Crystal; Space group; System; Theory; Lowest ω_opt(Γ) (< 0 if imaginary) [cm^-1]
NbTe2; -; 2D sheet; DFT-PBEsol; 92.63
ordered CdSe0.25Te0.75; P3m1, No. 156; -2% biaxial strain parallel to (0001); MACE-MPA-0 (machine-learned potential); 22.18
CuInSn2P4; I-4; -; DFT-PBEsol; 73.22
Ta2I; C2/m, No. 12; -; DFT-PBEsol; 38.19
C; -; 2D sheet, biaxial in-plane strain ε = +1.2%; AIREBO (force field); 513.5
ordered Sn0.5Ge0.5O2; Cmmm, No. 65; 7.5 GPa; DFT-PBE; 93.86
chalcopyrite AlAgSe2; -; -4.5% biaxial strain parallel to (100); PBE+D4; -25.40
wurtzite GaAs; P6_3mc, No. 186; -2% biaxial strain parallel to (10-10); GFN1-xTB (tight binding); 42.30